formula; case; functional; remark; result
amorphous InGaZnO4 with 6.9 OH per nm²; F atom (bonded to Ga and Zn of the surface) of reacted F2 (split into F (on Ga and Zn) and F (on Ga)), coverage 0.86 per nm²; PBEsol ΔSCF on r2SCAN+rVV10 geometries; "not checked against measurements; one small patch, and a learned potential made the glass; the surface is metastable, as it has a lower form; other products may be lower"; ΔE_B(F 1s) relative to F-bound F in F₂ gas -8.19 eV
Si(100)-(2×1) with every dimer capped by one OH and one H, the OH groups aligned on one side of the row; F atom (bonded to 2 Si of the surface) of reacted NF3 (split into N (on Si) and 3 × F (on Si)), surface concentration Γ = 0.85 nm⁻²; r2SCAN ΔSCF on r2SCAN+rVV10 geometries; "not checked against measurements; other products may be lower"; "F 1s core-level shift (CLS) from the line of F bound to N in gas-phase NF₃ -2.96 eV; initial-state contribution to the F 1s core-level shift relative to F bonded to N in gas-phase NF₃ -0.30 eV; final-state term of ΔBE(F 1s) vs. gas-phase NF₃ (reference F bonded to N) -2.66 eV"